Calculated properties

r²SCAN predicts that ordered Cd₀.₂Zn₀.₈S (Imm2) has a magnetic moment per atom of 0.00 μB/atom.